DFT results

GaAl6BN8 (space group P3m1) was studied in GGA-PBEsol, where its bulk modulus K equals 208 GPa.

Within GGA-PBEsol, LaY4 (space group I4/m, tetragonal) is found to have a bulk modulus K of 39 GPa.